Simulation summary

We ran SevenNet-0 (machine-learned potential) on a neutral Al-on-Ag antisite (Al_Ag) (site 1 of 3) in orthorhombic Ba2Ag4Ga3Al (No. 21) (30-atom supercell, elemental reference states) and found that its formation energy is -0.14 eV. When the neutral Ag self-interstitial (Ag_i) in monoclinic Ag5Cu2 (No. 12) (35-atom supercell) is calculated with r²SCAN, the N(E) within ~0.4 eV of EF is 0.271 states/eV per atom.